Simulation summary

Compound; Space group; Case; Theory; Remark; Isotropic ²⁷Al HFCC [MHz]; ²⁷Al dipolar hyperfine coupling b (A_∥ = a_iso + 2b) [MHz]
wurtzite AlN; -; technetium-on-aluminum substitution, charge -1, spin 5/2, about C3v symmetry, nucleus: Al with 4 N at 1.85 to 1.90 Å, 3.07 Å from the atom with the most spin, mean of 3 alike; DD-PBE0 on HSE06 geometries; the isotropic part lacks core polarization; 2.44; 0.45
alpha-Al2O3; R-3c; Mg on Al's site next to N on O's site, charge 0, spin 1, about C1 symmetry, nucleus: Al with 5 O at 1.83 to 1.96 Å and 1 N at 1.93 Å, 1.93 Å from the atom with the most spin; PBEsol on HSE06 geometries; the isotropic part lacks core polarization; -16.0; 1.78